Calculated properties

Ti3Nb13 (Pm-3m) was studied in r2SCAN, where its V/N equals 18 Å³ per atom.